DFT-PBEsol run on Mn diffusion along the Σ3 (112)[1-10] symmetric tilt grain boundary in bcc Mo (remark: the same calculation in r2SCAN missed its lab check) finished: relative energy of substitutional Mn, referenced to the most stable Mn state there = 0.00 eV, energy of the Mn_Mo–v_Mo pair above the most favourable Mn configuration there = 2.70 eV, relative energy of the Mn interstitial or interstitialcy, referenced to the most stable Mn state there = 2.97 eV